r2SCAN+rVV10 shifted to the HSE06 gap run on Rb₂SnBr₅Cl (I4mm) finished: long-wavelength index of refraction = 1.86, high-frequency dielectric constant ε_∞ = 3.46, n(589 nm) = 1.93, birefringence in the long-wavelength limit = 0.024, 589 nm birefringence = 0.031, direct absorption edge (α = 1 μm⁻¹) = 2.91 eV
r2SCAN shifted to the HSE06 gap run on Rb₂K₂V₂O₇ (rubidium potassium vanadium oxide) (C2/m) finished: long-wavelength index of refraction = 1.75, high-frequency dielectric constant ε_∞ = 3.05, n(589 nm) = 1.78, birefringence in the long-wavelength limit = 0.099, 589 nm birefringence = 0.105, Abbe number = 29
r2SCAN shifted to the HSE06 gap run on Na₄BiSc₃S₈ (sodium bismuth scandium sulfide) (R3̄m) finished: long-wavelength index of refraction = 2.44, high-frequency dielectric constant ε_∞ = 5.97, n(589 nm) = 2.62, birefringence in the long-wavelength limit = 0.217, 589 nm birefringence = 0.297, Abbe number = 10
r2SCAN shifted to the HSE06 gap run on Gd3BiO7 (Cmcm) finished: long-wavelength index of refraction = 2.10, high-frequency dielectric constant ε_∞ = 4.40, n(589 nm) = 2.17, birefringence in the long-wavelength limit = 0.052, 589 nm birefringence = 0.057, Abbe number = 18
r2SCAN shifted to the HSE06 gap run on LiPbInO₄ (lithium lead indium oxide) (Imma) finished: long-wavelength index of refraction = 1.99, high-frequency dielectric constant ε_∞ = 3.97, n(589 nm) = 2.06, birefringence in the long-wavelength limit = 0.048, 589 nm birefringence = 0.054, direct absorption edge (α = 1 μm⁻¹) = 3.36 eV
r2SCAN+rVV10 shifted to the HSE06 gap run on BiInSe (bismuth indium selenide) (Pnma) finished: long-wavelength index of refraction = 3.57, high-frequency dielectric constant ε_∞ = 12.7, n(589 nm) = 4.39, birefringence in the long-wavelength limit = 0.151, 589 nm birefringence = 0.729, direct absorption edge (α = 1 μm⁻¹) = 1.19 eV
r2SCAN+rVV10 shifted to the HSE06 gap run on RbNa3S2 (C2/m) finished: long-wavelength index of refraction = 1.89, high-frequency dielectric constant ε_∞ = 3.57, n(589 nm) = 1.98, birefringence in the long-wavelength limit = 0.022, 589 nm birefringence = 0.025, Abbe number = 12
r2SCAN+U shifted to the HSE06 gap run on YMnAlO5 (Pbam) finished: long-wavelength index of refraction = 2.11, high-frequency dielectric constant ε_∞ = 4.46, n(589 nm) = 2.18, birefringence in the long-wavelength limit = 0.108, 589 nm birefringence = 0.132, Abbe number = 21
r2SCAN+U shifted to the HSE06 gap run on Sr5Fe3F19 (Cc) finished: long-wavelength index of refraction = 1.52, high-frequency dielectric constant ε_∞ = 2.31, n(589 nm) = 1.53, birefringence in the long-wavelength limit = 0.021, 589 nm birefringence = 0.022, Abbe number = 59
r2SCAN shifted to the HSE06 gap run on NbO(AsO4) (Pnma) finished: long-wavelength index of refraction = 1.90, high-frequency dielectric constant ε_∞ = 3.60, n(589 nm) = 1.95, birefringence in the long-wavelength limit = 0.085, 589 nm birefringence = 0.102, Abbe number = 22
r2SCAN+rVV10 shifted to the HSE06 gap run on Rb₂UTaS₆ (rubidium uranium tantalum sulfide) (R3̄m) finished: long-wavelength index of refraction = 2.92, high-frequency dielectric constant ε_∞ = 8.55, n(589 nm) = 3.37, birefringence in the long-wavelength limit = 0.430, 589 nm birefringence = 0.561, direct absorption edge (α = 1 μm⁻¹) = 0.98 eV
r2SCAN shifted to the HSE06 gap run on Ag₂SO₃ (P2₁/c) finished: long-wavelength index of refraction = 2.04, high-frequency dielectric constant ε_∞ = 4.14, n(589 nm) = 2.11, birefringence in the long-wavelength limit = 0.090, 589 nm birefringence = 0.128, Abbe number = 17